Relaxed structures from a DFT study of Ge on P's site at the In core of the 90° Shockley partial in InP (F-43m)

They can include metastable forms and reference structures, such as a clean host or a free molecule. Learned potentials proposed many of the starting structures, and made any amorphous part.

The defect in the dipole's cell (GeIn288P287, charge -1), relaxed in r2SCAN:
576
Lattice="20.4103 -20.5032 0.021 22.9027 20.5032 -0.0398 0 0 16.707" pbc="T T T"
P 21.243 -17.523 0.026
In 23.633 -16.652 0.029
P 16.283 -14.108 0.022
P 23.516 -14.095 0.014
In 18.698 -13.25 0.019
P 11.417 -10.686 0.031
P 18.675 -10.687 0.01
In 13.846 -9.832 0.009
In 21.087 -9.828 0.005
In 30.702 -6.424 0.007
In 9 -6.332 0.024
P 37.699 -3.916 0
P 8.98 -3.754 0.029
In 4.003 -2.98 0.025
In 1.169 0.429 0.03
P 36.883 2.926 0.005
In 39.294 3.833 -0.01
P 17.389 6.384 -0.011
P 24.588 6.422 -0.014
P 31.877 6.35 0.035
In 34.304 7.23 0.002
In 19.789 7.252 -0.016
In 27.016 7.269 -0.005
P 19.829 9.809 -0.005
P 27.063 9.836 -0.006
In 15.053 10.645 0.019
In 22.229 10.681 -0.012
In 29.486 10.7 0.01
P 22.196 13.24 -0.013
P 29.482 13.273 -0.006
In 17.399 14.045 -0.008
In 24.602 14.101 -0.014
P 24.493 16.659 -0.023
In 19.648 17.497 -0.02
P 3.606 -0.438 0.098
In 8.448 0.541 0.063
In 31.871 3.765 0.093
P 15.014 13.186 0.069
In 33.166 -3.054 0.236
P 33.91 -0.621 0.843
P 35.999 -0.593 1.81
P 12.78 -3.821 2.011
P 30.014 -0.489 1.977
P 15.614 -0.413 1.966
P 22.903 -0.429 2.044
In 18.072 0.418 2.026
In 25.353 0.446 1.978
P 25.685 2.991 2.049
In 9.058 7.325 2.039
P 17.636 -17.519 2.11
In 20.041 -16.657 2.111
P 19.918 -14.101 2.104
P 27.084 -14.027 2.079
In 15.027 -13.293 2.111
In 22.318 -13.242 2.101
P 15.039 -10.711 2.105
P 22.287 -10.685 2.09
P 29.45 -10.645 2.075
In 31.866 -9.875 2.08
In 10.211 -9.787 2.122
In 17.461 -9.841 2.101
In 24.681 -9.811 2.089
P 17.518 -7.272 2.097
P 24.719 -7.259 2.079
P 31.855 -7.345 2.078
P 10.234 -7.198 2.116
In 12.687 -6.384 2.068
In 19.942 -6.413 2.087
In 27.118 -6.407 2.075
P 20.089 -3.852 2.083
P 27.22 -3.854 2.061
P 5.279 -3.798 2.119
In 36.528 -3.093 2.104
In 15.249 -2.962 2.055
In 22.513 -2.972 2.066
In 29.62 -3.027 2.07
In 7.71 -2.904 2.132
In 4.883 0.444 2.136
In 40.878 0.434 2.068
In 11.406 0.68 2.05
P 4.416 2.982 2.089
P 18.434 2.963 2.058
P 11.341 3.189 2.102
In 35.551 3.691 2.097
In 20.847 3.842 2.058
In 28.152 3.815 2.058
In 6.758 3.938 2.069
In 13.773 3.922 2.074
P 35.506 6.298 2.078
P 20.978 6.4 2.072
P 28.232 6.386 2.074
P 13.824 6.457 2.075
In 30.671 7.228 2.126
In 16.232 7.258 2.081
In 23.387 7.275 2.074
P 16.244 9.801 2.101
P 23.436 9.836 2.078
P 30.7 9.813 2.097
In 18.636 10.664 2.083
In 25.851 10.699 2.08
P 18.593 13.214 2.087
P 25.835 13.264 2.076
In 20.981 14.085 2.075
In 28.254 14.136 2.082
P 20.86 16.638 2.064
In 23.247 17.507 2.06
P 22.886 20.055 2.061
In 34.238 -6.513 2.202
P 7.388 -0.34 2.23
P 33.032 2.87 2.23
P 34.177 -3.985 2.355
In 32.346 0.388 2.594
In 28.816 0.424 4.022
In 37.153 0.406 4.005
P 30.646 -4.058 4.141
In 11.614 -2.978 4.129
In 26.086 -2.977 4.147
P 12.305 -0.483 4.087
P 19.232 -0.427 4.147
P 26.419 -0.432 4.114
P 39.64 -0.445 4.107
In 21.693 0.435 4.127
P 14.905 2.983 4.142
P 22.042 2.982 4.139
In 24.473 3.85 4.136
In 19.664 17.523 4.147
P 21.242 -17.526 4.197
In 23.634 -16.659 4.199
P 16.283 -14.119 4.193
P 23.511 -14.105 4.189
In 18.697 -13.258 4.19
In 25.895 -13.23 4.187
P 11.42 -10.698 4.203
P 18.68 -10.697 4.182
P 25.854 -10.682 4.177
In 13.84 -9.813 4.192
In 21.089 -9.835 4.178
In 28.248 -9.845 4.168
P 21.141 -7.276 4.169
P 28.251 -7.31 4.165
P 13.877 -7.232 4.185
In 30.667 -6.575 4.171
In 16.313 -6.38 4.178
In 23.543 -6.398 4.164
In 9.031 -6.27 4.208
P 37.72 -3.894 4.199
P 16.427 -3.807 4.176
P 23.679 -3.844 4.153
P 9.057 -3.659 4.221
In 3.971 -2.986 4.193
In 18.889 -2.975 4.162
P 3.605 -0.438 4.17
In 1.181 0.428 4.162
In 14.699 0.425 4.18
P 29.345 2.945 4.169
P 36.864 2.956 4.171
P 7.854 3.126 4.183
In 17.302 3.84 4.16
In 39.293 3.821 4.153
In 10.203 4.047 4.221
P 31.872 6.342 4.234
P 17.397 6.394 4.171
P 24.597 6.413 4.153
P 10.237 6.563 4.152
In 34.306 7.214 4.17
In 12.654 7.308 4.166
In 19.797 7.255 4.164
In 27.023 7.271 4.157
P 12.648 9.841 4.164
P 19.829 9.809 4.169
P 27.075 9.843 4.163
In 15.058 10.629 4.197
In 22.227 10.681 4.167
In 29.499 10.719 4.178
P 15.035 13.162 4.244
P 22.188 13.237 4.164
P 29.51 13.303 4.169
In 17.402 14.06 4.18
In 24.592 14.095 4.161
P 24.47 16.651 4.151
In 31.854 3.756 4.314
In 32.943 -3.112 4.435
In 8.377 0.618 4.431
P 32.254 -0.634 5.065
In 10.815 0.618 5.806
P 30.178 -0.629 5.921
P 27.19 -3.88 6.246
P 20.099 -3.85 6.237
In 29.591 -3.117 6.216
In 22.519 -2.971 6.24
P 36.156 -0.487 6.158
P 22.887 -0.428 6.211
In 40.876 0.421 6.185
In 25.309 0.461 6.218
P 18.47 2.972 6.244
P 25.664 3.004 6.234
P 11.417 3.074 6.215
In 20.877 3.842 6.236
In 28.117 3.848 6.229
In 13.81 3.887 6.246
P 13.831 6.434 6.237
P 20.991 6.402 6.248
In 23.398 7.266 6.243
P 25.81 13.238 6.249
P 20.861 16.652 6.24
In 23.251 17.52 6.241
P 22.917 20.071 6.219
P 17.617 -17.53 6.283
In 20.026 -16.671 6.284
P 19.908 -14.112 6.28
P 27.074 -14.047 6.291
In 15.073 -13.254 6.285
In 22.309 -13.251 6.277
P 15.061 -10.686 6.274
P 22.28 -10.692 6.269
P 29.444 -10.636 6.267
In 31.859 -9.857 6.279
In 10.217 -9.791 6.29
In 17.48 -9.829 6.267
In 24.673 -9.817 6.261
P 17.533 -7.265 6.251
P 24.708 -7.265 6.256
P 31.852 -7.323 6.283
P 10.234 -7.2 6.292
In 34.247 -6.508 6.346
In 19.953 -6.408 6.253
In 27.109 -6.428 6.254
In 12.676 -6.339 6.283
P 5.213 -3.851 6.28
P 12.747 -3.75 6.3
In 36.518 -3.027 6.272
In 7.618 -2.934 6.289
In 15.246 -2.933 6.291
P 7.008 -0.437 6.335
In 4.636 0.426 6.32
In 18.1 0.427 6.285
P 4.372 2.982 6.284
In 35.638 3.823 6.287
In 6.729 3.908 6.295
P 28.222 6.411 6.253
P 35.555 6.388 6.264
In 9.043 7.332 6.254
In 16.231 7.26 6.264
In 30.661 7.251 6.301
P 16.245 9.804 6.285
P 23.433 9.826 6.252
P 30.698 9.829 6.272
In 18.639 10.661 6.258
In 25.846 10.677 6.252
P 18.602 13.209 6.26
In 20.984 14.097 6.252
In 28.224 14.097 6.251
P 34.197 -3.974 6.446
P 15.643 -0.389 6.383
P 33.213 2.927 6.407
In 33.824 0.433 6.792
P 10.528 -0.468 8.104
P 26.597 -0.42 8.236
In 29.104 0.432 8.152
In 37.368 0.383 8.218
In 28.264 -9.782 8.348
P 13.902 -7.256 8.342
P 21.139 -7.266 8.346
P 28.298 -7.238 8.347
In 16.338 -6.414 8.345
In 23.544 -6.39 8.344
P 16.486 -3.858 8.33
P 30.776 -3.863 8.341
P 23.687 -3.83 8.331
In 18.928 -2.995 8.335
In 11.276 -2.936 8.286
In 26.094 -2.946 8.326
P 19.35 -0.459 8.313
P 39.778 -0.45 8.314
In 21.752 0.442 8.308
P 7.926 2.991 8.345
P 22.057 2.99 8.328
P 29.379 2.975 8.295
P 14.999 3.111 8.334
In 39.298 3.827 8.344
In 10.276 3.926 8.314
In 17.375 3.909 8.337
In 24.479 3.865 8.327
P 17.439 6.449 8.348
P 24.592 6.42 8.339
P 10.246 6.469 8.313
In 12.65 7.271 8.325
In 19.832 7.29 8.339
In 27.017 7.26 8.347
P 12.651 9.807 8.331
P 19.844 9.838 8.349
P 27.052 9.822 8.347
In 22.241 10.694 8.342
P 22.194 13.249 8.342
P 29.444 13.239 8.348
In 17.4 14.043 8.345
In 24.598 14.1 8.341
P 24.475 16.655 8.333
In 19.653 17.498 8.334
P 21.22 -17.529 8.381
In 23.603 -16.654 8.385
P 16.288 -14.115 8.376
P 23.506 -14.095 8.37
In 18.701 -13.254 8.371
In 25.88 -13.184 8.36
P 11.417 -10.684 8.385
P 18.68 -10.691 8.359
P 25.868 -10.638 8.353
In 13.845 -9.829 8.364
In 21.09 -9.828 8.357
In 8.954 -6.387 8.382
In 30.705 -6.418 8.36
P 37.704 -3.917 8.353
P 8.858 -3.828 8.386
In 3.98 -2.986 8.381
In 1.146 0.422 8.388
In 8.153 0.414 8.433
P 36.885 2.925 8.359
In 31.87 3.765 8.445
P 31.877 6.351 8.387
In 34.304 7.231 8.355
In 15.048 10.644 8.373
In 29.474 10.674 8.364
P 15.014 13.186 8.422
P 3.572 -0.446 8.452
In 14.522 0.6 8.506
In 33.177 -3.055 8.593
P 33.924 -0.615 9.205
In 12.05 0.611 9.803
P 36.004 -0.602 10.151
P 12.762 -3.74 10.296
P 30.012 -0.484 10.329
In 25.367 0.449 10.331
P 27.077 -14.046 10.428
P 22.285 -10.684 10.446
P 29.444 -10.644 10.424
In 31.861 -9.874 10.431
In 17.466 -9.847 10.449
In 24.678 -9.806 10.443
P 17.527 -7.279 10.441
P 24.717 -7.253 10.433
P 31.853 -7.343 10.43
In 19.947 -6.413 10.437
In 27.116 -6.398 10.431
In 12.68 -6.323 10.393
P 20.1 -3.852 10.431
P 27.218 -3.845 10.415
In 22.521 -2.965 10.418
In 29.62 -3.022 10.423
In 15.283 -2.946 10.394
P 15.899 -0.453 10.404
P 22.922 -0.424 10.395
In 18.266 0.423 10.426
In 40.883 0.432 10.434
P 4.388 2.977 10.443
P 18.497 2.98 10.422
P 25.69 2.996 10.407
P 11.418 3.05 10.383
In 35.548 3.692 10.449
In 28.157 3.816 10.414
In 6.738 3.912 10.397
In 20.891 3.856 10.424
In 13.78 3.953 10.395
P 35.506 6.298 10.431
P 21 6.413 10.428
P 28.235 6.388 10.43
P 13.839 6.484 10.426
In 9.047 7.326 10.379
In 16.245 7.276 10.435
In 23.403 7.28 10.431
P 23.439 9.839 10.433
In 18.641 10.674 10.439
In 25.851 10.694 10.436
P 18.595 13.223 10.443
P 25.822 13.256 10.433
In 20.984 14.091 10.433
In 28.238 14.118 10.442
P 20.86 16.644 10.423
In 23.247 17.51 10.423
P 22.895 20.059 10.442
P 17.634 -17.522 10.469
In 20.037 -16.659 10.474
P 19.916 -14.103 10.461
In 15.029 -13.298 10.462
In 22.315 -13.241 10.459
P 15.044 -10.718 10.45
In 10.217 -9.781 10.477
P 10.239 -7.191 10.465
P 5.24 -3.823 10.478
In 36.53 -3.104 10.458
In 7.661 -2.93 10.516
In 4.796 0.433 10.523
In 30.674 7.229 10.481
P 16.25 9.817 10.456
P 30.705 9.815 10.452
In 34.238 -6.516 10.556
P 33.03 2.871 10.583
P 34.178 -3.988 10.713
P 7.242 -0.39 10.651
In 32.348 0.387 10.954
P 12.329 -0.429 12.159
In 28.817 0.423 12.381
In 37.137 0.407 12.367
In 10.232 4.007 12.442
P 16.281 -14.12 12.547
P 23.511 -14.106 12.546
In 18.695 -13.258 12.546
In 25.895 -13.23 12.531
P 18.679 -10.696 12.537
P 25.853 -10.682 12.527
In 13.839 -9.81 12.526
In 21.088 -9.833 12.533
In 28.247 -9.844 12.52
P 21.139 -7.274 12.524
P 28.249 -7.309 12.518
P 13.879 -7.23 12.494
In 30.666 -6.573 12.524
In 16.32 -6.397 12.522
In 23.54 -6.395 12.519
P 30.643 -4.057 12.494
P 16.448 -3.833 12.51
P 23.678 -3.84 12.509
In 18.903 -2.981 12.512
In 26.084 -2.973 12.503
In 11.661 -2.9 12.457
P 26.418 -0.428 12.476
P 39.624 -0.444 12.463
In 14.718 0.388 12.475
In 21.766 0.437 12.512
P 29.345 2.946 12.526
P 14.91 2.967 12.463
P 22.059 2.988 12.514
P 36.861 2.957 12.524
P 7.867 3.115 12.501
In 17.296 3.834 12.495
In 39.292 3.82 12.51
In 24.486 3.856 12.501
P 17.405 6.391 12.519
P 24.604 6.419 12.514
P 10.245 6.535 12.464
In 34.306 7.215 12.524
In 12.651 7.317 12.504
In 19.801 7.256 12.513
In 27.03 7.276 12.515
P 12.645 9.849 12.515
P 19.832 9.811 12.523
P 27.08 9.848 12.519
In 22.229 10.683 12.521
In 29.505 10.726 12.532
P 22.19 13.239 12.521
P 29.521 13.31 12.521
In 17.402 14.06 12.537
In 24.594 14.097 12.52
P 24.472 16.653 12.515
In 19.66 17.524 12.506
P 21.244 -17.527 12.56
In 23.635 -16.661 12.561
P 11.42 -10.697 12.557
In 9.044 -6.253 12.557
P 37.717 -3.894 12.558
P 9.091 -3.643 12.563
In 3.974 -2.988 12.564
P 3.619 -0.437 12.605
P 19.335 -0.444 12.558
In 1.19 0.427 12.556
P 31.872 6.343 12.591
In 15.058 10.631 12.551
P 15.034 13.163 12.6
In 8.381 0.604 12.743
In 31.853 3.757 12.668
In 32.939 -3.109 12.79
P 32.245 -0.632 13.424
In 10.896 0.682 13.92
P 30.17 -0.633 14.284
P 36.14 -0.487 14.516
In 40.862 0.424 14.545
P 11.398 3.132 14.504
In 13.788 3.907 14.531
P 17.619 -17.526 14.641
In 20.03 -16.668 14.645
P 19.908 -14.109 14.637
P 27.087 -14.035 14.634
In 15.07 -13.249 14.635
In 22.31 -13.25 14.633
P 15.055 -10.68 14.618
P 22.278 -10.691 14.624
P 29.451 -10.648 14.611
In 31.861 -9.855 14.632
In 10.217 -9.787 14.645
In 17.476 -9.83 14.623
In 24.672 -9.818 14.613
P 17.528 -7.268 14.609
P 24.705 -7.267 14.609
P 31.851 -7.322 14.637
P 10.242 -7.197 14.639
In 12.692 -6.366 14.603
In 19.949 -6.412 14.611
In 27.107 -6.433 14.609
P 20.097 -3.855 14.598
P 27.185 -3.884 14.601
P 5.26 -3.827 14.638
P 12.779 -3.8 14.598
In 29.584 -3.121 14.571
In 15.253 -2.983 14.614
In 22.518 -2.975 14.601
In 36.511 -3.026 14.628
In 7.685 -2.929 14.65
P 22.906 -0.433 14.609
In 18.101 0.42 14.628
In 25.322 0.461 14.593
P 4.408 2.985 14.635
P 18.436 2.966 14.599
P 25.669 3.005 14.599
In 20.853 3.839 14.596
In 35.635 3.822 14.642
In 6.758 3.927 14.608
In 28.12 3.851 14.589
P 13.835 6.448 14.576
P 20.981 6.398 14.604
P 28.224 6.414 14.611
P 35.554 6.388 14.617
In 9.065 7.317 14.574
In 16.234 7.261 14.606
In 23.392 7.267 14.6
P 16.248 9.804 14.638
P 23.436 9.828 14.607
P 30.699 9.834 14.627
In 18.641 10.66 14.612
In 25.851 10.686 14.607
P 18.603 13.208 14.616
P 25.827 13.25 14.605
In 20.985 14.097 14.608
In 28.244 14.115 14.606
P 20.861 16.652 14.597
In 23.25 17.52 14.602
P 22.902 20.069 14.592
In 34.245 -6.508 14.701
P 15.644 -0.437 14.678
In 4.749 0.436 14.719
In 30.661 7.255 14.657
P 34.191 -3.975 14.8
P 7.167 -0.412 14.777
P 33.211 2.929 14.761
In 33.805 0.434 15.153
Ge 11.473 -0.325 16.367
In 29.107 0.43 16.51
P 26.605 -0.426 16.604
In 37.354 0.382 16.577
In 14.254 0.503 16.633
In 10.284 3.971 16.621
In 25.89 -13.184 16.708
P 25.872 -10.639 16.703
In 28.272 -9.797 16.696
P 13.898 -7.263 16.692
P 21.136 -7.267 16.704
P 28.298 -7.251 16.698
In 16.331 -6.415 16.705
In 23.543 -6.396 16.7
P 16.47 -3.857 16.695
P 30.769 -3.871 16.694
P 23.686 -3.837 16.69
In 18.913 -3.004 16.691
In 26.093 -2.952 16.683
In 11.463 -2.93 16.668
P 19.294 -0.46 16.689
P 39.762 -0.453 16.666
In 21.712 0.437 16.679
P 14.838 3.012 16.666
P 22.038 2.984 16.684
P 29.381 2.973 16.652
P 7.94 3.057 16.694
In 17.262 3.827 16.683
In 24.466 3.865 16.683
P 10.259 6.502 16.663
In 12.668 7.278 16.672
P 12.657 9.812 16.685
